Calculated properties

Calculations on Pt2AuAg in C2/m with DFT-PBEsol yield a N(E) within ~0.2 eV of EF of 0.490 states/eV per atom.
Calculations on a (1 1 1) slab of Ag (7.0 Å film) with PBE+D3 yield a N(E) within ~0.2 eV of EF of 0.296 states/eV per atom.
With DFT-PBEsol, we obtain for a (1 0 0) slab of Rh₅Ru in C2/m (11.3 Å film) a N(E) within ~0.2 eV of EF of 1.251 states/eV per atom.
With DFT-r2SCAN, we obtain for a (0001) film of Fe3Co2 (about 8 Å thick ({111} on the underlying cubic axes), with Ni for the outermost Co) a N(E) within ~0.2 eV of EF of 0.702 states/eV per atom, a spin polarization P close to the Fermi level of -57.43 % and a largest atomic spin magnetic moment of 3.016 Bohr magnetons.